Task: estimate the r²SCAN result for trigonal Zr6SnPb in P-3m1, No. 164 (2 + 2 superlattice).
Answer: energy of formation -0.31 eV/atom